{"formula": "amorphous InGaZnO4 cooled from the melt at 3 K/ps", "case": "O atom (neighbours Ga at 1.90 Å (which has 4 O), Ga at 2.03 Å (5 O), In at 2.11 Å (4 O)), quenched, defect-free, sample ID 1, 1 eV broadening applied, energy calibrant: measured ZnO peak", "xc": "r²SCAN with a full core hole", "remark": "not checked against measurements; a learned potential made the glass", "peak cross-section of the O K-edge absorption (1st of 2 peaks) [Mb]": 0.95, "peak cross-section of the O K-edge absorption (2nd of 2 peaks) [Mb]": 1.14}